Crystal  Space group  Theory  Result
Ru2EuAs2  I4/mmm, #139  r²SCAN  G-modulus 50 GPa; Young's modulus 123 GPa
LaPdSbO6  P312  r²SCAN  bulk modulus K 147 GPa